{"compound": "low-cristobalite SiO2(101) with 4.9 single silanol groups per square nanometre", "system": "reaction O-H* + SiMe3Cl → O-SiMe3* + HCl (first ligand exchange), 1.63 nm² surface cell", "method": "ωB97M-V//r2SCAN+rVV10", "remark": "r2SCAN+rVV10 missed its lab check on barriers", "activation barrier (from the adsorbed state) [eV]": 1.05, "transition-state energy (relative to the separated reactants) [eV]": 0.47, "reverse barrier (from the adsorbed products) [eV]": 1.01, "overall barrier (largest rise from any state to a later one, desorption included) [eV]": 1.05}
{"compound": "Si(001) 2×1 surface without co-adsorbates", "system": "reaction SiHCl* → SiCl* + H* (decomposition of an adsorbed fragment; the group's H moves to a surface Si atom that is two bonds from its site) bridging the two atoms of one dimer (Si and Si), 2.36 nm² surface cell", "method": "r2SCAN+rVV10", "remark": "this method missed its lab check on barriers; the path was followed in a higher electronic state", "activation barrier [eV]": 1.00, "reverse barrier [eV]": 1.08}